{"formula": "threefold-coordinated Si atom bonded to two Si and one O, close to the interface of HfO2/SiO2 on Si(001)", "case": "0.5 Å into the Si from interface 4, the lower (001) face of Si against SiO2, total charge +1, reaction: Si-F → bare Si + F in a nearby bond", "xc": "HISS + transition-state theory with a kT/h prefactor", "remark": "one path at one site in one model; not checked against measurements", "log10 of the reverse rate per second (at 125 °C)": -4.4, "log10 of the reverse rate per second (at 400 °C)": 2.9}